- non-crystalline SiO₂ with 4.1 surface OH groups per square nanometer, reaction O-H* + Ir(MeCp)(chd) → O-Ir(chd)* + MeCpH (Ir(MeCp)(chd) = (1,3-cyclohexadiene)(methylcyclopentadienyl)iridium), lateral cell area: 1.45 nm²: r2SCAN+rVV10 (remark: one patch of a glass that a learned potential made; the slab has a lower form) product-state length of the newly formed Ir–O bond 1.97 Å